compound, case, method, remark, ⁷¹Ga NMR quadrupolar coupling parameter C_Q [MHz], electric field gradient asymmetry parameter
amorphous InGaZnO4 of low density (5.53 g/cm³), "Ga atom (bonded to 4 O; 2.74 Å from the defect) at interstitial H (charge -1; as a hydroxyl; nearest metals Ga at 2.6 Å, Ga at 2.7 Å, Zn at 2.8 Å, In at 2.9 Å and In at 3.0 Å)", r²SCAN, "such values missed their lab check; a learned potential made the glass; metals trap two of the electrons, and in HSE06 such forms are almost never as stable as charge +1; includes a lasting rearrangement of the glass", 14.7, 0.38